## silicon dangling bond with two O back-bonds and one Si back-bond near the SiO2/Si(111) interface, 1.4 Å into the amorphous SiO2 from interface 1, total charge 0, reaction: Si• + NH3 → Si-NH2 + H
DFT-HSE06 results
remark: one path at one site in one model; the released atom ends up bonded, not free; an end point may not be fully relaxed; more than one step, with one saddle converged; not checked against measurements
Ea (forward): 0.12 eV

## near-interface O vacancy in GeO2/Ge(001), 2.1 Å into the amorphous GeO2 from interface 1, total charge 0, reaction: Ge-Ge + H2 → Ge-H + H-Ge
RPBE results
remark: one path at one site in one model; may include a change elsewhere in the stack; not checked against measurements
Ea (forward): 2.43 eV
activation energy of the reverse reaction: 1.92 eV
energy change of the reaction (products minus reactants): 0.51 eV

## Si4O5N2/Si(001) interface, Si dangling bond (backed by three Si, a model of the Pb1 centre) near the interface, 1.0 Å into the Si from interface 2, total charge +1, reaction: Si-H + H on an anion → bare Si + H2
HISS results
remark: one path at one site in one model; the H2 is bound to the site; the same calculation in HSE06 missed its lab check
Ea (forward): 0.62 eV
activation energy of the reverse reaction: 0.12 eV
energy change of the reaction (products minus reactants): 0.50 eV

## a Si dangling bond (backed by three O) near the interface of SiO2 on Si0.75Ge0.25(001) strained to Si, 3.6 Å into the amorphous SiO2 from interface 2, total charge 0, reaction: Si-Cl + H2O → Si-OH + HCl
DFT-HSE06 results
remark: one path at one site in one model; the reactants have a lower arrangement; not checked against measurements
Ea (forward): 1.10 eV
energy change of the reaction (products minus reactants): -0.24 eV

## an O vacancy near the interface of amorphous SiO2 on amorphous InGaZnO4 (model 2), 3.4 Å into the amorphous InGaZnO4 from interface 2, total charge +1, reaction: H in the O vacancy → the vacancy + H on a nearby anion
DFT-HSE06 results
remark: one path at one site in one model; an end point may not be fully relaxed; not checked against measurements
Ea (forward): 1.38 eV
activation energy of the reverse reaction: 1.35 eV
energy change of the reaction (products minus reactants): 0.03 eV

## vacant O site near the boundary between non-crystalline Al2O3 and non-crystalline InGaZnO4, 5.1 Å into the amorphous Al2O3 from interface 1, total charge +2, reaction: H in the O vacancy + H on a nearby anion → the vacancy + H2
DFT-r2SCAN results
remark: one path at one site in one model; not checked against measurements
Ea (forward): 1.71 eV
activation energy of the reverse reaction: 0.45 eV
energy change of the reaction (products minus reactants): 1.26 eV

## C dangling bond back-bonded to three Si atoms near the SiO2/4H-SiC(1-100) interface, 0.2 Å into the 4H-SiC from interface 1, total charge 0, reaction: C• + H2 → C-H + H
DFT-r2SCAN results
remark: one path at one site in one model; the same calculation in HSE06 missed its lab check
Ea (forward): 0.51 eV
activation energy of the reverse reaction: 0.39 eV
energy change of the reaction (products minus reactants): 0.12 eV

## Si dangling bond back-bonded to three Si atoms near the HfSiO4/Si(001) interface, 0.5 Å into the Si from interface 2, the lower (001) face of Si against HfSiO4, total charge +1, reaction: Si-H + H on an anion → bare Si + H2
DFT-HSE06 results
remark: one path at one site in one model; the H2 is bound to the site; the reactants have a lower arrangement; this method missed its lab check
Ea (forward): 1.20 eV
energy change of the reaction (products minus reactants): 1.14 eV

## gallium dangling bond back-bonded to three nitrogen atoms near the interface of Si3N4 on polar GaN faces, 0.6 Å into the GaN from interface 1, the Ga face, (0001), of GaN against Si3N4, total charge 0, reaction: Ga-H + HF → Ga-F + H2
HISS results
remark: one path at one site in one model; the start is hardly a minimum; not checked against measurements
Ea (forward): 0.03 eV
energy change of the reaction (products minus reactants): -0.93 eV

## a Si dangling bond (backed by two Ge and one O) near the interface of HfO2/SiO2 on Si0.75Ge0.25(001) strained to Si, 0.4 Å into the Si0.75Ge0.25 from interface 4, the lower (001) face of Si0.75Ge0.25 against SiO2, total charge 0, reaction: Si-H → bare Si + H in a nearby bond
DFT-HSE06 results
remark: one path at one site in one model; the bonds that change differ from those named; this method missed its lab check
Ea (forward): 2.89 eV
activation energy of the reverse reaction: 1.21 eV
energy change of the reaction (products minus reactants): 1.68 eV

## an O vacancy near the interface of amorphous Al2O3 on amorphous InGa3Zn2O8, 1.1 Å into the amorphous InGa3Zn2O8 from interface 1, total charge +2, reaction: H in the O vacancy + H on a nearby anion → the vacancy + H2
DFT-r2SCAN results
remark: one path at one site in one model; the reactants have a lower arrangement; not checked against measurements
Ea (forward): 1.12 eV
energy change of the reaction (products minus reactants): 0.48 eV

## near-interface Ge dangling-bond defect backed by one Ge and two Si at SiO2 on relaxed Si0.5Ge0.5(001), 1.4 Å into the Si0.5Ge0.5 from interface 1, total charge 0, reaction: Ge• + H2 → Ge-H + H
r2SCAN+rVV10 results
remark: one path at one site in one model; the released atom ends up bonded, not free; the same calculation in HSE06 missed its lab check
Ea (forward): 1.31 eV
activation energy of the reverse reaction: 0.91 eV
energy change of the reaction (products minus reactants): 0.40 eV

## regular Hf-O bond near the interface of amorphous HfO2 on monolayer WSe2, 2.4 Å into the amorphous HfO2 from interface 1, total charge 0, reaction: Hf-O + H2O → Hf-OH + H-O
HISS results
remark: one path at one site in one model; not checked against measurements
Ea (forward): 1.08 eV

## dangling bond on a Ga atom back-bonded to two As and one O, near the interface between Al2O3 and In0.5Ga0.5As(001) terminated by cations, 0.5 Å into the In0.5Ga0.5As from interface 2, the lower cation-terminated (001) face of In0.5Ga0.5As against Al2O3, total charge 0, reaction: Ga-H → H in one of that atom's back bonds
DFT-HSE06 results
remark: one path at one site in one model; the bonds that change differ from those named; not checked against measurements
Ea (forward): 1.48 eV
activation energy of the reverse reaction: 0.79 eV
energy change of the reaction (products minus reactants): 0.69 eV

## a regular Hf-O bond near the interface of amorphous HfO2 on amorphous In2O3, 2.0 Å into the amorphous HfO2 from interface 1, total charge 0, reaction: among the atoms of Hf-O + HF, a step that breaks O-H and forms O-H
DFT-HSE06 results
remark: one path at one site in one model; a more direct path may be much lower; an end point may not be fully relaxed; more than one step, with one saddle converged; not checked against measurements
Ea (forward): 0.68 eV
activation energy of the reverse reaction: 0.19 eV

## Ga dangling bond with two As and one O back-bond near the Al2O3/Ga-terminated GaAs(001) interface, 0.5 Å into the GaAs from interface 2, the lower cation-terminated (001) face of GaAs against Al2O3, total charge +1, reaction: Ga-H + H on an anion → bare Ga + H2
HISS results
remark: one path at one site in one model; not checked against measurements
Ea (forward): 1.03 eV
activation energy of the reverse reaction: 0.26 eV
energy change of the reaction (products minus reactants): 0.77 eV